First-principles data

trigonal ordered WS1.25Se0.75 in P3m1, trigonal (-1% biaxial strain in the (0001) plane) was studied in GFN1-xTB (tight binding), where its m_h* (harmonic average over directions) equals 1.303 m_e, its E_strained − E_unstrained equals 2.541 meV per atom and its ⟨σ_∥⟩ (tension positive) equals -2.343 GPa. An atomically thin sheet of P was studied in GGA-PBEsol, where its mean 2D Young's modulus equals 54.90 N/m.